Calculations on InAuPd$_2$Sc$_4$ (R$\bar{3}$m) with MACE-MPA-0 (machine-learned potential) yield a C44 of 23.24 GPa, a Voigt-Reuss-Hill Poisson ratio ν$_{VRH}$ of 0.331, a polycrystalline longitudinal elastic wave velocity v$_l$ of 4.021 km/s, a S-wave velocity of the polycrystalline material of 2.020 km/s and a Debye characteristic temperature from elastic data of 249.1 K.